Task: estimate the DFT-r2SCAN result for the Cl–Cl complex, with each Cl sitting off-centre in its own Ru vacancy, in Ru in P6_3/mmc (supercell with 96 lattice sites) (remark: the two sharing one site, which wasn't tried, may be lower).
Answer: d(Cl–Cl) in the lowest-energy structure found 2.81 angstrom